First-principles data

r²SCAN run on LiBiSe₂ in Fd-3m finished: shear modulus = 24 GPa, modulus of elasticity in tension = 59 GPa
r²SCAN run on Re₈CuAl₅ in P4mm finished: shear modulus = 139 GPa, modulus of elasticity in tension = 352 GPa